{"formula": "B6NbZr2", "sg": "R-3m", "xc": "PET-OMat-S (machine-learned potential)", "Voigt–Reuss–Hill shear modulus [GPa]": 221.0, "Hill-averaged Young's modulus [GPa]": 510.6, "elastic modulus C11 [GPa]": 556.6, "elastic modulus C12 [GPa]": 57.23, "elastic modulus C13 [GPa]": 147.7, "elastic modulus C33 [GPa]": 408.1}
{"formula": "Al2O5Zr", "sg": "Cmcm", "xc": "rigid-ion Morse (force field)", "Voigt–Reuss–Hill shear modulus [GPa]": 76.11, "Hill-averaged Young's modulus [GPa]": 202.7, "Poisson's ratio from the Hill-averaged bulk and shear moduli": 0.331, "polycrystalline P-wave velocity [km/s]": 8.509, "transverse wave speed cT in a polycrystalline solid [km/s]": 4.273, "Debye temperature from elastic wave velocities [K]": 637.5}
{"formula": "Hg3BeSTe3", "sg": "R3m", "xc": "MACE-MPA-0 (machine-learned potential)", "Voigt–Reuss–Hill shear modulus [GPa]": 15.31, "Hill-averaged Young's modulus [GPa]": 40.79, "elastic modulus C11 [GPa]": 60.53, "elastic modulus C12 [GPa]": 27.98, "elastic modulus C13 [GPa]": 26.93, "elastic modulus C33 [GPa]": 82.04}
{"formula": "YCr2AlO6", "sg": "R3", "xc": "DFT (PBEsol)", "Voigt–Reuss–Hill shear modulus [GPa]": 91.06, "Hill-averaged Young's modulus [GPa]": 237.5, "elastic modulus C11 [GPa]": 342.4, "elastic modulus C12 [GPa]": 172.0, "elastic modulus C13 [GPa]": 138.1, "elastic modulus C33 [GPa]": 264.5}
{"formula": "Ta2CoNiSi2", "sg": "R-3m", "xc": "PET-OMat-S (machine-learned potential)", "Voigt–Reuss–Hill shear modulus [GPa]": 63.13, "Hill-averaged Young's modulus [GPa]": 168.0, "elastic modulus C11 [GPa]": 233.5, "elastic modulus C12 [GPa]": 117.8, "elastic modulus C13 [GPa]": 133.7, "elastic modulus C33 [GPa]": 255.0}
{"formula": "AlAuLa", "sg": "C2/m", "xc": "MACE-MPA-0 (machine-learned potential)", "Voigt–Reuss–Hill shear modulus [GPa]": 16.32, "Hill-averaged Young's modulus [GPa]": 43.40, "Poisson's ratio from the Hill-averaged bulk and shear moduli": 0.330, "polycrystalline P-wave velocity [km/s]": 2.841, "transverse wave speed cT in a polycrystalline solid [km/s]": 1.431, "Debye temperature from elastic wave velocities [K]": 162.9}
{"formula": "Ba4Br2ClGe2IN4", "sg": "P1", "xc": "MACE-MPA-0 (machine-learned potential)", "Voigt–Reuss–Hill shear modulus [GPa]": 11.27, "Hill-averaged Young's modulus [GPa]": 30.57, "Poisson's ratio from the Hill-averaged bulk and shear moduli": 0.356, "polycrystalline P-wave velocity [km/s]": 3.408, "transverse wave speed cT in a polycrystalline solid [km/s]": 1.611, "Debye temperature from elastic wave velocities [K]": 175.1}
{"formula": "NiW7", "sg": "Im-3m", "xc": "EAM (force field)", "Voigt–Reuss–Hill shear modulus [GPa]": 140.7, "Hill-averaged Young's modulus [GPa]": 359.3, "elastic modulus C11 [GPa]": 438.7, "elastic modulus C12 [GPa]": 183.1, "elastic modulus C44 [GPa]": 150.0, "Poisson's ratio from the Hill-averaged bulk and shear moduli": 0.277}
{"formula": "Li2YScS4", "sg": "P2/m", "case": "on the lattice of Li2YScSe4", "xc": "r2SCAN meta-GGA", "Voigt–Reuss–Hill shear modulus [GPa]": 19.23, "Hill-averaged Young's modulus [GPa]": 47.43, "Poisson's ratio from the Hill-averaged bulk and shear moduli": 0.233, "polycrystalline P-wave velocity [km/s]": 4.601, "transverse wave speed cT in a polycrystalline solid [km/s]": 2.715}
{"formula": "C4H9Cl2F3O3PTeSb", "sg": "P2_1/c", "xc": "rVV10", "Voigt–Reuss–Hill shear modulus [GPa]": 7.18, "Hill-averaged Young's modulus [GPa]": 18.67, "Poisson's ratio from the Hill-averaged bulk and shear moduli": 0.299}
{"formula": "AlAs2In3Sb2", "sg": "P3m1", "xc": "r2SCAN meta-GGA", "Voigt–Reuss–Hill shear modulus [GPa]": 26.19, "Hill-averaged Young's modulus [GPa]": 67.31, "elastic modulus C11 [GPa]": 89.40, "elastic modulus C12 [GPa]": 38.13, "elastic modulus C13 [GPa]": 26.70, "elastic modulus C33 [GPa]": 108.8}
{"formula": "Ge2O6Zr", "sg": "P-31m", "xc": "DFT (PBEsol)", "Voigt–Reuss–Hill shear modulus [GPa]": 117.8, "Hill-averaged Young's modulus [GPa]": 300.8, "elastic modulus C11 [GPa]": 397.6, "elastic modulus C12 [GPa]": 163.6, "elastic modulus C13 [GPa]": 152.3}